DFT results

DFT-PBEsol predicts that tetragonal Co8Al3C [#89] has a bulk modulus of 159 GPa.
DFT-PBEsol predicts that CoP2O6 [P-31m] (remark: not the ground state) has a bulk modulus of 202 GPa.
PET-OMAD-S (machine-learned potential) predicts that rhombohedral ZrHgTe2 [#166] has a bulk modulus of 30 GPa.
rVV10 predicts that monoclinic AlGaSe2 [#8] has a bulk modulus of 28 GPa.
PET-OMAD-S (machine-learned potential) predicts that rock-salt AgCl [#225] has a bulk modulus of 53 GPa. In the lab, it shows a bulk modulus of 43.4 GPa (295 K, from elastic constants).
DFT-PBEsol gives monoclinic AgHg2InS4 [#8] a bulk modulus of 57 GPa.
DFT-PBEsol predicts that tetragonal ScZrLiZn [#99] has a bulk modulus of 56 GPa.
DFT-HSE06 gives orthorhombic Hf2ZrGa3 [#65] a bulk modulus of 116 GPa.
MACE-MPA-0 (machine-learned potential) predicts that monoclinic In2Al2PSbAs2 [#6] has a bulk modulus of 61 GPa.
DFT-PBEsol gives orthorhombic Ti2Ir2Rh3Pt [#69] a bulk modulus of 285 GPa.
rVV10 predicts that monoclinic SrLa2O4 [#12] has a bulk modulus of 51 GPa.
DFT-PBEsol gives rhombohedral BaCu2In [#166] a bulk modulus of 50 GPa.
DFT-HSE06 gives cubic TaNiSi [#216] a bulk modulus of 205 GPa.
MACE-MPA-0 (machine-learned potential) gives Zr4N3O [Cmmm] a bulk modulus of 235 GPa.
DFT-PBEsol predicts that rhombohedral Zn3Ge5 [#166] has a bulk modulus of 73 GPa.
PET-OMat-S (machine-learned potential) predicts that rhombohedral MoV2TaC4 [#160] has a bulk modulus of 284 GPa.